First-principles data

* Ru(tmm)(CO)3 adsorbed on Al-terminated RuAl(100) precovered with 1.9 tmm per nm², 1.61 nm² cell, tmm: trimethylenemethane: rev-vdW-DF2 d_min(Ru–Al), adsorbate Ru to surface Al 2.65 Å, d_min(C–Ru), adsorbate C to surface Ru 2.05 Å, d_min(O–Al), adsorbate O to surface Al 1.85 Å